Computed values

cubic LaGa (space group Pm-3m)
functional: GGA-PBEsol
heat of formation: -0.6 eV/atom

rhombohedral MoSn2S3Se3 (space group R3)
functional: rev-vdW-DF2
heat of formation: -0.5 eV/atom